Task: estimate the r2SCAN on HSE06 geometries result for Sr on Hf's site next to a vacancy of O in monoclinic HfO2 [P21/c] (charge +1, spin 1/2, on the O site with 3 Hf at a mean 2.08 Å, about C1 symmetry, nucleus: Hf with 7 O at 2.05 to 2.19 Å, 2.06 Å from the atom with the most spin) (remark: this charge is never the stable one).
Answer: net spin within the atom's Voronoi cell -0.021 electrons

Q: What does PBEsol on HSE06 geometries give for the Ru interstitial (Ru$_{i}$) in 4H-SiC (4H polytype, charge +1, spin 1/2, about Cs symmetry, nucleus: Ru with 6 Si at 2.14 to 2.63 Å and 6 C at 2.19 to 2.35 Å, part of the defect and with the most spin)?
A: The net spin within the atom's Voronoi cell is 0.391 electrons.

Q: What does PBEsol on HSE06 geometries give for the N-Al pair (N$_{O}$–Al$_{La}$) in hexagonal La$_{2}$O$_{3}$ (charge +2, spin 1/2, on the O site with 4 La at a mean 2.39 Å, about C1 symmetry, nucleus: La with 6 O at 2.31 to 2.70 Å and 1 N at 2.65 Å, 2.65 Å from the atom with the most spin)?
A: The net spin within the atom's Voronoi cell is 0.004 electrons.

Q: What does HSE give for the vanadium interstitial paired with Au at a substitutional site in Si (charge +1, spin 1/2, about C2v symmetry, nucleus: Si with 4 Si at 2.36 to 2.37 Å, 7.07 Å from the atom with the most spin, mean of 2 alike) (remark: the ground state is unsure; may be spin-contaminated)?
A: The net spin within the atom's Voronoi cell is -0.034 electrons, the s-projected spin magnetization within the atom's PAW sphere is -0.003 electrons, the net p-electron spin within the atom's projector augmented-wave sphere is -0.013 electrons and the N$_{d}$↑ − N$_{d}$↓ in the atom's PAW sphere is -0.001 electrons.

Q: What does PBEsol on HSE06 geometries give for the W-N pair (W$_{Hf}$–N$_{O}$) in ordered Hf$_{0.5}$Zr$_{0.5}$O$_{2}$ [#7] (polar orthorhombic phase, Hf and Zr in alternate (001) planes, charge -1, spin 1, on the O site with 2 Hf and 2 Zr at a mean 2.19 Å, about C1 symmetry, nucleus: W with 1 N at 2.05 Å and 6 O at 2.06 to 2.30 Å, part of the defect and with the most spin)?
A: The net spin within the atom's Voronoi cell is 1.326 electrons.

Q: What does PBEsol on HSE06 geometries give for Ag at the Si position (Ag$_{Si}$) in zincblende Si$_{0.5}$Ge$_{0.5}$ (an ordered alloy, charge -1, spin 1, about C3v symmetry, nucleus: Ge with 3 Si at 2.36 to 2.39 Å and 1 Ag at 2.50 Å, 2.5 Å from the atom with the most spin, mean of 3 alike) (remark: the ground state is unsure)?
A: The net spin within the atom's Voronoi cell is 0.205 electrons.

Q: What does PBEsol on HSE06 geometries give for the Ti-Si pair (Ti$_{Hf}$–Si$_{Hf}$) in hafnon (HfSiO$_{4}$) (charge +1, spin 1/2, about C1 symmetry, nucleus: Hf with 8 O at 2.07 to 2.48 Å, 2.16 Å from the atom with the most spin)?
A: The net spin within the atom's Voronoi cell is -0.008 electrons.

Task: estimate the PBEsol on HSE06 geometries result for N on P's site next to a vacancy of Ga in zinc-blende GaP [F-43m] (charge -2, spin 1/2, about C1 symmetry, nucleus: P with 3 Ga at 2.33 to 2.37 Å, 3.44 Å from the atom with the most spin).
Answer: net spin within the atom's Voronoi cell 0.233 electrons